Computed values

Crystal & Space group & Case & Functional & Result \\
\hline
cubic Al2RuPt & Fm-3m & - & DFT-r2SCAN & electronic DOS in a window of about ±0.2 eV centered on the Fermi energy 0.276 states/eV per atom; mean Fermi speed 4.816 10⁵ m/s; G_H 104.0 GPa; E_Hill 270.0 GPa; C11 326.8 GPa; C12 171.3 GPa \\
cubic CuMoZrHf & F-43m & constrained to the HfZrMoIr lattice & AM05 & electronic DOS in a window of about ±0.2 eV centered on the Fermi energy 0.720 states/eV per atom; mean Fermi speed 4.119 10⁵ m/s \\